Computed values

hydrogen-passivated Si(100)-2×1 surface with one H bonded to each dimer Si atom, reaction Si-H* + Ge(OEt)4 → Si-Ge(OEt)3* + EtOH (ligand exchange on a hydrogen-ended surface), simulation box cross-sectional area: 1.18 nm2; r²SCAN+rVV10 (remark: crowded by its periodic images; so low a frequency is only rough); lower bound on the magnitude of the TS imaginary frequency 127 cm-1
amorphous Ga-Zn oxide (Ga:Zn = 1:5), Zn atom (bonded to 4 O; 3.07 Å from the defect) at an O vacancy holding one H (charge +1; as H on metal; the missing O was bonded to 5 Zn; nearest metals Zn at 1.9 Å, Zn at 2.3 Å, Zn at 2.3 Å, Zn at 2.4 Å and Zn at 2.7 Å); HSE06 on r²SCAN geometries (remark: such values missed their lab check; a learned potential made the glass); ⁶⁷Zn quadrupole coupling constant (C_Q) 19.3 MHz